We ran transition-state theory on rev-vdW-DF2//r²SCAN+rVV10 on the reaction C2F3O2* + H2 → CF3COOH + H* at a full inhibitor layer of CF3COOH (bound by CF3COOH + OH* → C2O2F3* + H2O; 3.4 per nm²) on amorphous SiO2 with 4.1 OH/nm² (A = 1.45 nm², P = 10 Pa) (remark: r2SCAN+rVV10 missed its lab check on layers' densities and losses; one patch of a glass that a learned potential made; the slab has a lower form) and found that its Arrhenius E_a of the reaction from the adsorbed state at 250 °C is 1.81 eV, its log10 of the forward rate constant from the adsorbed state (s⁻¹) at 250 °C is -7.9, its decadic logarithm of the reverse reaction rate constant, k in s⁻¹, at 250 °C is 1.3 and its lg of the reactive collision probability at the surface at 250 °C is -20.4.

We ran transition-state theory on r²SCAN+rVV10 on the reaction [CH3O3S]* + Ru(tmm)(CO)3 → [CH3O3S]Ru(tmm)(CO)2* + CO (Ru(tmm)(CO)3 = tricarbonyl(trimethylenemethane)ruthenium) at a full inhibitor layer of methanesulfonic acid (bound by MeSO3H → CH3SO3* + ½ H2; 5.6 per nm²) on bare TiN(100) slab (A = 1.78 nm², P = 10 Pa) (remark: not checked against measurements; its electronic state is in doubt; with estimated vibrations) and found that its Arrhenius E_a of the reaction from the adsorbed state at 250 °C is 1.80 eV, its lg(A/s⁻¹) for the forward reaction of the adsorbed reactant, T = 250 °C is 11.3 and its log10 of the forward rate constant from the adsorbed state (s⁻¹) at 250 °C is -6.1.

We ran transition-state theory on optB88-vdW//r²SCAN+rVV10 on the reaction Ru(CO)3(tmm·H)* + H2 → RuH(CO)3* + tmm·H2 on Si(100)-(2×1), with one H on each dimer atom, carrying the product of Si-H* + Ru(tmm)(CO)3 → Si-Ru(CO)3(tmm·H)* (A = 1.18 nm², P = 10 Pa) (remark: not checked against measurements; the precursor's own reaction is doubtful) and found that its Arrhenius E_a of the reaction from the adsorbed state at 250 °C is 1.19 eV, its log10 of the forward rate constant from the adsorbed state (s⁻¹) at 250 °C is -1.2, its decadic logarithm of the reverse reaction rate constant, k in s⁻¹, at 250 °C is -0.2, its Arrhenius activation energy for desorption of the gaseous product at 250 °C is 0.98 eV, its log10[k_des(product) (s⁻¹)] at 250 °C is 8.3 and its lg of the reactive collision probability at the surface at 250 °C is -13.4.

When the reaction [C4H9S]* + HfCl4 → Cl* + [C4H9S]HfCl3 at a full inhibitor layer of butanethiol (bound by BuSH + OH* → C4H9S* + H2O; 3.8 per nm²) on amorphous RuO2 film on Ru(0001) bearing 3.8 OH/nm² (model of the native oxide on Ru) (A = 1.57 nm², P = 10 Pa) is calculated with transition-state theory on r²SCAN+rVV10 (remark: not checked against measurements; from a constrained structure, not a true saddle; its electronic state is in doubt; one patch of a glass that a learned potential made; with estimated vibrations), the Arrhenius E_a of the reaction from the adsorbed state at 250 °C is 1.48 eV, the lg(A/s⁻¹) for the forward reaction of the adsorbed reactant, T = 250 °C is 13.1, the log10 of the forward rate constant from the adsorbed state (s⁻¹) at 250 °C is -1.1 and the lg of the reactive collision probability at the surface at 250 °C is -10.9.

We ran transition-state theory on r²SCAN+rVV10 on the reaction O-H* + HfCp2Cl2 → O-Hf(C5H5)Cl2* + CpH (HfCp2Cl2 = dichlorobis(cyclopentadienyl)hafnium) on hydroxylated monoclinic ZrO2(-111), with 4.5 bridging OH per nm² (1.33 nm² cell, gas at 10 Pa) (remark: this method missed its lab check on sticking probabilities; a higher saddle may lie on the way; a lower path may exist; includes a rearrangement of the surface; other bonds change too) and found that its Arrhenius E_a of the reaction from the adsorbed state at 250 °C is 0.96 eV, its lg(A/s⁻¹) for the forward reaction of the adsorbed reactant, T = 250 °C is 13.6 and its log10 of the forward rate constant from the adsorbed state (s⁻¹) at 250 °C is 4.4.

We ran transition-state theory on rev-vdW-DF2//r²SCAN+rVV10 on the reaction Hf(NMe2)4 → C8H23HfN4* + H* (by C-H scission; Hf(NMe2)4 = tetrakis(dimethylamido)hafnium) at a full inhibitor layer of acetic acid (bound by AcOH → C2H3O2* + ½ H2; 7.2 per nm²), less one molecule per cell, on clean Pt(111) (A = 1.67 nm², P = 10 Pa) (remark: not checked against measurements; from a constrained structure, not a true saddle; with estimated vibrations) and found that its Arrhenius E_a of the reaction from the adsorbed state at 250 °C is 1.60 eV, its log10 of the forward rate constant from the adsorbed state (s⁻¹) at 250 °C is -2.4 and its lg of the reactive collision probability at the surface at 250 °C is -14.3.

We ran transition-state theory on optB88-vdW//r²SCAN+rVV10 on the reaction Al(iBu)3 → C12H26Al* + H* (by C-H scission; Al(iBu)3 = triisobutylaluminium) at a full inhibitor layer of aniline (bound by aniline → C6H6N* + ½ H2; 5.4 per nm²), less one molecule per cell, on clean Cu(111) (A = 1.48 nm², P = 10 Pa) (remark: not checked against measurements; with estimated vibrations) and found that its Arrhenius E_a of the reaction from the adsorbed state at 250 °C is 1.65 eV, its log10 of the forward rate constant from the adsorbed state (s⁻¹) at 250 °C is -2.6, its decadic logarithm of the reverse reaction rate constant, k in s⁻¹, at 250 °C is 7.8 and its lg of the reactive collision probability at the surface at 250 °C is -13.9.

When the reaction [C4H9S]* + Y(MeCp)3 → MeCp* + [C4H9S]Y(MeCp)2 (Y(MeCp)3 = tris(methylcyclopentadienyl)yttrium) at a full inhibitor layer of butanethiol (bound by BuSH + OH* → C4H9S* + H2O; 3.3 per nm²) on amorphous HfO2 with 6.7 OH/nm² (A = 1.19 nm², P = 10 Pa) is calculated with transition-state theory on r²SCAN+rVV10 (remark: not checked against measurements; crowded by its periodic images; from a constrained structure, not a true saddle; one patch of a glass that a learned potential made; with estimated vibrations), the Arrhenius E_a of the reaction from the adsorbed state at 250 °C is 1.19 eV, the lg(A/s⁻¹) for the forward reaction of the adsorbed reactant, T = 250 °C is 11.1 and the log10 of the forward rate constant from the adsorbed state (s⁻¹) at 250 °C is -0.3.

We ran transition-state theory on r²SCAN+rVV10 on the reaction MoOCl3* + H2 → MoHOCl2* + HCl on amorphous TiO2 with 4.1 OH nm⁻² after the reaction O-H* + MoOCl4 → O-MoOCl3* + HCl (A = 1.46 nm², P = 10 Pa) (remark: not checked against measurements; an unconfirmed saddle; one patch of a glass that a learned potential made; with estimated vibrations) and found that its Arrhenius E_a of the reaction from the adsorbed state at 250 °C is 0.72 eV, its lg(A/s⁻¹) for the forward reaction of the adsorbed reactant, T = 250 °C is 11.4, its log10 of the forward rate constant from the adsorbed state (s⁻¹) at 250 °C is 4.5, its decadic logarithm of the reverse reaction rate constant, k in s⁻¹, at 250 °C is 12.5 and its lg of the reactive collision probability at the surface at 250 °C is -9.6.

We ran transition-state theory on optB88-vdW//r²SCAN+rVV10 on the reaction O-[C3H9Si]* + MoO2Cl2 → O-MoOCl2(O[C3H9Si])* at a full inhibitor layer of (dimethylamino)trimethylsilane (bound by SiMe3(NMe2) + H* → SiC3H9* + C2H7N; 2.8 per nm²) on hydroxylated wurtzite ZnO(0001), with 5.6 bridging OH per nm² (1.44 nm² cell, gas at 10 Pa) (remark: not checked against measurements; from a constrained structure, not a true saddle; other bonds change too; the polar slab has an unscreened field; the top may be a constrained point on the way into the layer; with estimated vibrations) and found that its Arrhenius E_a of the reaction from the adsorbed state at 400 °C is 1.16 eV, its log10 of the forward rate constant from the adsorbed state (s⁻¹) at 400 °C is 2.5, its decadic logarithm of the reverse reaction rate constant, k in s⁻¹, at 400 °C is -3.1 and its lg of the reactive collision probability at the surface at 400 °C is -12.3.

We ran transition-state theory on rev-vdW-DF2//r²SCAN+rVV10 on the reaction C6H5S* + H2O → PhSH + OH* at a full inhibitor layer of benzenethiol (bound by PhSH → C6H5S* + ½ H2; 1.9 per nm²) on clean Ru(0001) (A = 1.57 nm², P = 10 Pa) (remark: r2SCAN+rVV10 missed its lab check on layers' densities and losses) and found that its Arrhenius E_a of the reaction from the adsorbed state at 250 °C is 0.95 eV, its log10 of the forward rate constant from the adsorbed state (s⁻¹) at 250 °C is 1.6, its decadic logarithm of the reverse reaction rate constant, k in s⁻¹, at 250 °C is 12.6, its Arrhenius activation energy for desorption of the gaseous product at 250 °C is 2.82 eV, its log10[k_des(product) (s⁻¹)] at 250 °C is -7.7 and its lg of the reactive collision probability at the surface at 250 °C is -31.0.

We ran transition-state theory on rev-vdW-DF2//r²SCAN+rVV10 on the reaction C5H7O2* + H2 → Hacac + H* at a full inhibitor layer of acetylacetone (enol) (bound by Hacac → C5H7O2* + ½ H2; 2.7 per nm²) on clean Co(0001) (A = 1.47 nm², P = 10 Pa) (remark: r2SCAN+rVV10 missed its lab check on layers' densities and losses) and found that its Arrhenius E_a of the reaction from the adsorbed state at 250 °C is 1.03 eV, its log10 of the forward rate constant from the adsorbed state (s⁻¹) at 250 °C is 1.0 and its lg of the reactive collision probability at the surface at 250 °C is -12.3.

We ran transition-state theory on optB88-vdW//r²SCAN+rVV10 on the reaction N-H* + Mn(iPr-amd)2 → N-Mn(iPr-amd)* + HiPr-amd (Mn(iPr-amd)2 = bis(N,N'-diisopropylacetamidinato)manganese) on NH2/NH-terminated amorphous Si3N4 (4.3 NH2/nm², 4.3 NH/nm²) (A = 2.33 nm², P = 10 Pa) (remark: r2SCAN+rVV10 missed its lab check on sticking probabilities; a higher saddle may lie on the way; its edge-sharing tetrahedra may be unusually reactive; one patch of a glass that a learned potential made; the adsorbed molecule has a nearly broken bond; the slab has a lower form) and found that its Arrhenius E_a of the reaction from the adsorbed state at 250 °C is 0.07 eV and its log10 of the forward rate constant from the adsorbed state (s⁻¹) at 250 °C is 12.2.

We ran transition-state theory on optB88-vdW//r²SCAN+rVV10 on the reaction W-[C4H11Si]* + MoCl5 → W-MoCl4* + [C4H11Si]Cl at a full inhibitor layer of butylsilane (bound by SiH3(nBu) → SiC4H11* + ½ H2; 4.7 per nm²) on clean W(110) (A = 1.48 nm², P = 10 Pa) (remark: not checked against measurements; from a constrained structure, not a true saddle; the adsorbed precursor is ionized, so this holds only at about one per cell; the top is only an upper limit; the top may be a constrained point on the way into the layer; with estimated vibrations) and found that its Arrhenius E_a of the reaction from the adsorbed state at 400 °C is 1.23 eV and its log10 of the forward rate constant from the adsorbed state (s⁻¹) at 400 °C is 2.6.

We ran transition-state theory on HSE06-D3(BJ)//r²SCAN+rVV10 on the reaction Ru(acac)(CO)2* + H2 → RuH(CO)2* + Hacac on amorphous WO3 with 4.1 OH per nm² (a model of tungsten's native oxide), carrying the product of O-H* + Ru(acac)2(CO)2 → O-Ru(acac)(CO)2* + Hacac (A = 1.46 nm², P = 10 Pa) (remark: not checked against measurements; a lower path may exist; one patch of a glass that a learned potential made; the precursor's own reaction is doubtful) and found that its Arrhenius E_a of the reaction from the adsorbed state at 250 °C is 1.35 eV, its log10 of the forward rate constant from the adsorbed state (s⁻¹) at 250 °C is -2.3, its decadic logarithm of the reverse reaction rate constant, k in s⁻¹, at 250 °C is 0.6 and its lg of the reactive collision probability at the surface at 250 °C is -14.8.

We ran transition-state theory on rev-vdW-DF2//r²SCAN+rVV10 on the reaction MoO2Cl2 → MoO2Cl* + Cl* at a full inhibitor layer of aniline (bound by aniline → C6H6N* + ½ H2; 3.9 per nm²), less one molecule per cell, on uncovered cubic TaN(100) in a distorted form (A = 1.54 nm², P = 10 Pa) (remark: not checked against measurements; from a constrained structure, not a true saddle; its electronic state is in doubt; the ideal slab's distortion is peculiar to this cell; with estimated vibrations) and found that its Arrhenius E_a of the reaction from the adsorbed state at 400 °C is 0.76 eV, its log10 of the forward rate constant from the adsorbed state (s⁻¹) at 400 °C is 7.5, its decadic logarithm of the reverse reaction rate constant, k in s⁻¹, at 400 °C is 1.4 and its lg of the reactive collision probability at the surface at 400 °C is 0.0.

We ran transition-state theory on rev-vdW-DF2//r²SCAN+rVV10 on the reaction O-H* + InMe3 → O-InMe2* + CH4 (InMe3 = trimethylindium) at a full inhibitor layer of aniline (bound by aniline + OH* → C6H6N* + H2O; 4.5 per nm²) on amorphous Al2O3 with 7.2 OH per nm² (1.11 nm² cell, gas at 10 Pa) (remark: not checked against measurements; one patch of a glass that a learned potential made; the slab has a lower form; with estimated vibrations) and found that its Arrhenius E_a of the reaction from the adsorbed state at 250 °C is 1.54 eV, its log10 of the forward rate constant from the adsorbed state (s⁻¹) at 250 °C is -5.7, its decadic logarithm of the reverse reaction rate constant, k in s⁻¹, at 250 °C is 3.9 and its lg of the reactive collision probability at the surface at 250 °C is -19.3.

We ran transition-state theory on HSE06-D3(BJ)//r²SCAN+rVV10 on the reaction Ru(dmpd)* + H2 → RuH(dmpd)* + H* (with that H on an atom that held the fragment) on amorphous MoO3 with 4.1 OH per nm² (a model of molybdenum's native oxide), carrying the product of O-H* + Ru(dmpd)2 → O-Ru(dmpd)* + Hdmpd (A = 1.46 nm², P = 10 Pa) (remark: not checked against measurements; from a constrained structure, not a true saddle; one patch of a glass that a learned potential made; the precursor's own reaction is doubtful; with estimated vibrations) and found that its Arrhenius E_a of the reaction from the adsorbed state at 250 °C is 1.02 eV, its log10 of the forward rate constant from the adsorbed state (s⁻¹) at 250 °C is 2.1, its decadic logarithm of the reverse reaction rate constant, k in s⁻¹, at 250 °C is -2.5 and its log10 of the gross forward rate per site in s⁻¹ at 250 °C, not corrected for the reverse reaction is -5.6.

We ran transition-state theory on r²SCAN+rVV10 on the reaction O-H* + HfCl4 → O-HfCl3* + HCl at a full inhibitor layer of (dimethylamino)trimethylsilane (bound by SiMe3(NMe2) + H* → SiC3H9* + C2H7N; 3.3 per nm²), less one molecule per cell, on Si0.5Ge0.5(100) whose mixed Si-Ge dimers bear OH on Si and H on Ge, on alternating sides of the row (A = 1.22 nm², P = 10 Pa) (remark: not checked against measurements; one random arrangement of the alloy; with estimated vibrations) and found that its Arrhenius E_a of the reaction from the adsorbed state at 250 °C is 0.82 eV, its lg(A/s⁻¹) for the forward reaction of the adsorbed reactant, T = 250 °C is 13.1, its log10 of the forward rate constant from the adsorbed state (s⁻¹) at 250 °C is 5.2, its decadic logarithm of the reverse reaction rate constant, k in s⁻¹, at 250 °C is 11.1 and its lg of the reactive collision probability at the surface at 250 °C is -2.1.